Calculated properties

Calculations on Y6Sb5Te in #12 with r2SCAN+rVV10 yield a net magnetic moment of 0.00 μB per atom.
With r²SCAN, we obtain for carbon in an interstitial position (C_i) in ScHf3N2 in #164 a binding energy of one added C atom of 2.01 eV, a volume that one added C atom takes up of 0.6 Å³ and a change of the cell's net moment with one C atom added of 0.00 μB.
Calculations on a (100)-oriented ZrNiIr surface in #74 (spin polarization neglected) with r²SCAN yield a surface energy of 2.31 J/m².
With r²SCAN, we obtain for Nd3GdAl4O12 in #6 a volume of 10.5 Å³ per atom.